DFT results

| crystal | system | theory | remark | QCC C_Q for Zn-67 [MHz] |
|---|---|---|---|---|
| amorphous In-Zn-O with In:Zn = 1:3 | Zn atom (bonded to 3 O; to 4 O without the defect; 1.82 Å from the defect) at an O vacancy with one H 2.4 Å away (charge -1; as H on metal; the missing O was bonded to 1 In and 3 Zn; the metals nearest to the vacant site are In at 1.7 Å, Zn at 1.8 Å, Zn at 2.0 Å, Zn at 2.3 Å and In at 3.3 Å) | HSE06 on r²SCAN geometries | such values missed their lab check; a learned potential made the glass; it may ionize in a larger cell; metals trap two of the electrons, and in HSE06 such forms are almost never as stable as charge +1 | 14.7 |